Calculated properties

Task: estimate the DFT-r2SCAN result for intermetallic HfRhIrGa in #119.
Answer: average partial charge on hafnium by Bader partitioning 1.79 e, average partial charge on rhodium by Bader partitioning -0.82 e, average partial charge on iridium by Bader partitioning -1.40 e and average partial charge on gallium by Bader partitioning 0.43 e

Task: estimate the DFT-r2SCAN result for intermetallic MgZrRuPt in #216.
Answer: average partial charge on magnesium by Bader partitioning 1.60 e, average partial charge on zirconium by Bader partitioning 1.71 e, average partial charge on ruthenium by Bader partitioning -1.26 e and average partial charge on platinum by Bader partitioning -2.04 e

Task: estimate the r2SCAN+rVV10 result for C₁₈H₁₇FO₄ in #2.
Answer: average partial charge on carbon by Bader partitioning 0.24 e, average partial charge on hydrogen by Bader partitioning 0.06 e, average partial charge on oxygen by Bader partitioning -1.17 e and average partial charge on fluorine by Bader partitioning -0.69 e

Task: estimate the DFT-r2SCAN result for K₂NF₇ in #2.
Answer: average partial charge on potassium by Bader partitioning 0.91 e, average partial charge on nitrogen by Bader partitioning 0.89 e and average partial charge on fluorine by Bader partitioning -0.39 e

Task: estimate the DFT-r2SCAN result for BiRe2O6 in C2/c.
Answer: average partial charge on bismuth by Bader partitioning 1.98 e, average partial charge on rhenium by Bader partitioning 2.37 e and average partial charge on oxygen by Bader partitioning -1.12 e

Q: What does DFT-r2SCAN give for Co2MnSe4 in Fd-3m?
A: The average partial charge on cobalt by Bader partitioning is 0.63 e, the average partial charge on manganese by Bader partitioning is 1.07 e and the average partial charge on selenium by Bader partitioning is -0.58 e.

Q: What does r2SCAN+U give for the rubidium lead plutonium bromide Rb₂PbPuBr₈ in #10?
A: The average partial charge on rubidium by Bader partitioning is 0.86 e, the average partial charge on lead by Bader partitioning is 1.24 e, the average partial charge on plutonium by Bader partitioning is 2.12 e and the average partial charge on bromine by Bader partitioning is -0.64 e.

Task: estimate the DFT-r2SCAN result for intermetallic CaYMg₂Au₄ in #123.
Answer: average partial charge on calcium by Bader partitioning 1.40 e, average partial charge on yttrium by Bader partitioning 1.78 e, average partial charge on magnesium by Bader partitioning 1.54 e and average partial charge on gold by Bader partitioning -1.57 e

Task: estimate the DFT-r2SCAN result for Ca6N2Se3 in R-3c.
Answer: average partial charge on calcium by Bader partitioning 1.44 e, average partial charge on nitrogen by Bader partitioning -1.98 e and average partial charge on selenium by Bader partitioning -1.55 e

Q: What does r2SCAN+rVV10 give for C₆H₁₀Cu₄I₄N₈S₂ in #2?
A: The average partial charge on copper by Bader partitioning is 0.45 e, the average partial charge on carbon by Bader partitioning is 0.35 e, the average partial charge on nitrogen by Bader partitioning is -0.45 e, the average partial charge on hydrogen by Bader partitioning is 0.09 e, the average partial charge on sulfur by Bader partitioning is 0.27 e and the average partial charge on iodine by Bader partitioning is -0.43 e.

Q: What does DFT-r2SCAN give for intermetallic VCrFe₆ in #200?
A: The average partial charge on vanadium by Bader partitioning is 0.77 e, the average partial charge on chromium by Bader partitioning is 0.42 e and the average partial charge on iron by Bader partitioning is -0.20 e.

Q: What does DFT-r2SCAN give for the magnesium gallium vanadium nitride Mg₂GaVN₄ in #31?
A: The average partial charge on magnesium by Bader partitioning is 1.70 e, the average partial charge on gallium by Bader partitioning is 1.65 e, the average partial charge on vanadium by Bader partitioning is 2.00 e and the average partial charge on nitrogen by Bader partitioning is -1.76 e.

Task: estimate the DFT-r2SCAN result for intermetallic CaRhPdAl₅ in #44.
Answer: average partial charge on calcium by Bader partitioning 1.41 e, average partial charge on rhodium by Bader partitioning -4.06 e, average partial charge on palladium by Bader partitioning -3.51 e and average partial charge on aluminum by Bader partitioning 1.23 e

Task: estimate the DFT-r2SCAN result for intermetallic BaYAu₂ in #123.
Answer: average partial charge on barium by Bader partitioning 1.17 e, average partial charge on yttrium by Bader partitioning 1.75 e and average partial charge on gold by Bader partitioning -1.46 e

Q: What does DFT-r2SCAN give for intermetallic Fe₂Sn₃ in #116?
A: The average partial charge on iron by Bader partitioning is 0.01 e and the average partial charge on tin by Bader partitioning is -0.01 e.

Q: What does r2SCAN+rVV10 give for KSbTe2S6 in R3?
A: The average partial charge on potassium by Bader partitioning is 0.85 e, the average partial charge on antimony by Bader partitioning is 1.32 e, the average partial charge on tellurium by Bader partitioning is 1.24 e and the average partial charge on sulfur by Bader partitioning is -0.78 e.

Q: What does DFT-r2SCAN give for half-Heusler ErAuSn in #216?
A: The average partial charge on erbium by Bader partitioning is 1.69 e, the average partial charge on gold by Bader partitioning is -1.55 e and the average partial charge on tin by Bader partitioning is -0.14 e.

Q: What does r2SCAN+rVV10 give for C₁₄H₂₄Cl₂N₄O₁₀ in #2?
A: The average partial charge on carbon by Bader partitioning is 0.22 e, the average partial charge on hydrogen by Bader partitioning is 0.25 e, the average partial charge on oxygen by Bader partitioning is -1.09 e, the average partial charge on nitrogen by Bader partitioning is -1.23 e and the average partial charge on chlorine by Bader partitioning is 3.31 e.

Q: What does DFT-r2SCAN give for the radium yttrium oxide Ra₃Y₄O₉ in #155?
A: The average partial charge on radium by Bader partitioning is 1.56 e, the average partial charge on yttrium by Bader partitioning is 2.16 e and the average partial charge on oxygen by Bader partitioning is -1.48 e.

Task: estimate the DFT-r2SCAN result for LiPuOSe in #129.
Answer: average partial charge on lithium by Bader partitioning 0.87 e, average partial charge on plutonium by Bader partitioning 2.00 e, average partial charge on oxygen by Bader partitioning -1.32 e and average partial charge on selenium by Bader partitioning -1.55 e

Task: estimate the DFT-r2SCAN result for Ir3PdAl4 in P4/mmm.
Answer: average partial charge on iridium by Bader partitioning -2.49 e, average partial charge on palladium by Bader partitioning -1.42 e and average partial charge on aluminum by Bader partitioning 2.22 e

Task: estimate the r2SCAN+rVV10 result for the strontium platinum antimonide SrPtSb₂ in #63.
Answer: average partial charge on strontium by Bader partitioning 1.44 e, average partial charge on platinum by Bader partitioning -1.13 e and average partial charge on antimony by Bader partitioning -0.15 e

Q: What does DFT-r2SCAN give for the yttrium ruthenium silicide Y₂Ru₃Si₅ in #72?
A: The average partial charge on yttrium by Bader partitioning is 1.73 e, the average partial charge on ruthenium by Bader partitioning is -1.19 e and the average partial charge on silicon by Bader partitioning is 0.02 e.

Task: estimate the DFT-r2SCAN result for intermetallic MnIrPtGa in #119.
Answer: average partial charge on manganese by Bader partitioning 0.99 e, average partial charge on iridium by Bader partitioning -0.87 e, average partial charge on platinum by Bader partitioning -0.88 e and average partial charge on gallium by Bader partitioning 0.76 e